First-principles data

## rhenium at the [1$\bar{1}$0] tilt Σ3 (112) symmetric coincidence-site-lattice grain boundary in BCC W, A = 0.74 nm² per solute
RPBE results
remark: only its sign in r2SCAN was checked against measurements
Rice-Wang change in work of separation per solute atom, solute at its most stable site on either fracture surface (negative if embrittling): -0.17 eV

## carbon (Fd$\bar{3}$m), Re at a substitutional site, charge-state-specific ground-state geometry
HSE06 hybrid DFT results
CTL (0/-1) referenced to the valence band edge, cell volume changed hydrostatically by -1.5%: 3.239 eV
CTL (0/-1) referenced to the valence band edge, cell volume changed hydrostatically by +1.5%: 3.221 eV
defect level (0/-1) above E$_{v}$ with -2% biaxial strain in the (001) plane, in the energetically preferred orientation: 3.240 eV
defect level (0/-1) above E$_{v}$ with +2% biaxial strain in the (001) plane, in the energetically preferred orientation: 3.043 eV
CTL (0/-1) from the valence band edge at -1% strain, [110] uniaxial loading, most favourable orientation: 3.217 eV
CTL (0/-1) from the valence band edge at +1% strain, [110] uniaxial loading, most favourable orientation: 3.179 eV

## gas-phase dissociative electron attachment e⁻ + Ir(C5Me5)(C2H4)2 → Ir(C2H4)2⁻ + C5Me5
B2GP-PLYP-D3(BJ)//ωB97X-D3(BJ) results
remark: not checked against measurements
thermochemical threshold at 0 K: 3.36 eV

## HfO$_{2}$ in the polar orthorhombic Pca2_1 structure doped with Sn at 6.25% of cation sites and containing uncompensated O vacancies at 3.12% of O sites, no applied stress, one quasirandom Hf$_{30}$Sn$_{2}$O$_{62}$ supercell, single-domain homogeneous reversal, Pbcm-mediated, O crossing from one side of the cation planes to the other
r2SCAN+rVV10 results
saddle-point volume per cation site: 32.46 Å³
calculated band gap (at the transition state): 3.2 eV

## titanium(III) nitride (153) (Fm$\bar{3}$m), unreconstructed, vicinal to N-ended (111), second lowest-energy edge termination in PBEsol at midway chemical potentials, whose least coordinated atom is N with 2 neighbours, stoichiometric
LDA on rescaled PBEsol geometries results
remark: not checked against measurements
work function: 6.2 eV
measured: TiN (Fm-3m): work function 4.6 eV

## diamond cubic elemental silicon (Fd$\bar{3}$m), Pd at a substitutional site, net spin moment: 1 μB for charge +1, 0 μB for charge 0
DD-r2SCAN results
remark: the spin is unsure; such values missed their lab check
vertical emission energy for radiative electron capture at charge state +1: 0.61 eV
vertical optical transition energy for electron ionization at q = 0: 0.95 eV
E$_{em}$ for hole capture at q = 0 (vertical, if radiative): 0.20 eV
vertical valence-band-to-defect transition energy, initial charge +1: 0.54 eV

## a free-standing (112) film of 8 cation layers cut from tetragonal (P42/nmc) HfO2, indexed on a 3.6 × 3.6 × 5.2 Å cell, with 3 H2O taken up on each face per 36 Å² cell
one-shot HSE06 on r2SCAN+rVV10 orbitals and geometries results
remark: this method missed its lab check; it may have no barrier to the lower form; some molecules are loosely bound and turn easily; sensitive to the arrangement of H; only metastable; the k-mesh can miss a band edge
IE from the bulk valence band edge (two-face mean): 7.00 eV

## gas-phase ligand-exchange reaction Pt(CH$_{3}$)$_{2}$(CO)$_{2}$ + Zn(C$_{2}$H$_{5}$)$_{2}$ → Pt(C$_{2}$H$_{5}$)(CH$_{3}$)(CO)$_{2}$ + Zn(C$_{2}$H$_{5}$)(CH$_{3}$)
PBE0-D3(BJ)//ωB97X-D3(BJ) results
remark: not checked against measurements
enthalpy of reaction at 298 K: -10.8 kJ mol⁻¹

## zinc-blende SiGe, Hf interstitial migration, an ordered alloy, path: the lowest for long-range travel, charge 0
DFT (PBEsol) results
remark: a change of spin could lower the barrier; not checked against measurements
ΔP$_{min}$, lowest principal value of the transition-state elastic dipole tensor less the orientational average of the ground-state one (P > 0 for expansion): -0.5 eV
middle principal value of the elastic dipole difference between the transition state and the orientational average of the ground state, positive for expansion: 5.2 eV
ΔP$_{max}$, largest principal elastic dipole of the transition state after subtracting the orientation-averaged ground-state dipole (positive for dilatation of the crystal): 14.4 eV

## rutile TiO2, (100) film strained 25% of the way to the lattice of WO2, space group Pnnm, the ideal rutile cell's axes, single domain at 0 K and fixed strain
DFT-LDA results
remark: the same calculation in r2SCAN+rVV10 missed its lab check; undoped rutile TiO2 comes out much too soft
mean static relative permittivity: 203
static ε$_{r}$ perpendicular to the film surface: 154
ε$_{s}$ along a: 154
b-axis static dielectric constant: 202
static dielectric tensor component ε$_{cc}$: 252

## clean (110) surface of molybdenum, N,N-dimethylaniline adsorbed, in-plane cell area 1.12 nm²
r2SCAN+rVV10 results
d$_{min}$(C_molecule–Mo_surface): 2.20 angstrom
d$_{min}$(N_molecule–Mo_surface): 2.35 angstrom
maximum C-C bond elongation in the molecule upon adsorption: 6 %
total Bader charge of the adsorbed molecule: -1.02 e

## B_i at the Al$_{3}$Sc(111)/TiN(111) CSL interface (N-terminated TiN), 0.87 nm² of interface per solute atom, surface cell ratio 1:4, relative rotation 0°, residual TiN strain -3.4% / -3.4%
RPBE results
remark: the same calculation in r2SCAN missed its lab check; an idealized interface, with no sites tried inside the TiN; the conductor would break within itself first
Rice-Wang embrittlement energy per solute atom, signed negative for embrittlers and positive for cohesion enhancers, solute ending up on the TiN fracture surface: -3.82 eV